First-principles data

| compound | space group | system | theory | Ru–Se nearest-neighbour bond length for charge +1 [Å] | displacement of Ru from the lattice site in charge state +1 [Å] | Ru–Se nearest-neighbour bond length for charge 0 [Å] | displacement of Ru from the lattice site in charge state 0 [Å] | Ru–Se nearest-neighbour bond length for charge -1 [Å] | displacement of Ru from the lattice site in charge state -1 [Å] |
|---|---|---|---|---|---|---|---|---|---|
| monoclinic diarsenic triselenide | C2/m, #12 | Ru_As center, at the 4i position with 6 Se nearest neighbours at 2.68 Å on average | r2SCAN+rVV10 | 2.46 | 0.16 | 2.49 | 0.19 | 2.47 | 0.20 |